Simulation summary

- CaPd$_2$Ag$_4$ (I4/mmm, No. 139), neutral palladium vacancy (V$_\text{Pd}$), 28-atom cell, μ$_i$ = μ$_i$(pure element): optB86b-vdW (remark: doubtful: it includes the strain energy of another functional's geometry) defect formation energy 1.54 eV
- AuAg$_4$ (R$\bar{3}$m, No. 166), (10$\bar{1}$1) slab, thickness t = 9.9 Å: HSE12s density of states within about 0.2 eV of the Fermi level 0.253 states/eV per atom